Simulation summary

(101) surface of α-cristobalite SiO2 with a single-silanol density of 4.9 nm⁻², N atom (in C6H21HfN3O4Ta; bonded to 2 C and Hf; one of 3 alike) of the adsorbed product of the step Ta-O-H* + Hf(NMe2)4 → Ta-O-Hf(NMe2)3* + HNMe2 (earlier: TaCl5 binds at O-H and loses Cl as HCl, then H2O replaces the grafted group's Cl with OH, releasing HCl (four times)), at a coverage of 0.61/nm² by r2SCAN ΔSCF on r2SCAN+rVV10 geometries (remark: its lab check passed, but had no case like this; the product may have lower forms) -> core-level N 1s binding energy (from the vacuum level of the adsorbate-free surface, calibrated to one measured line) 403.12 eV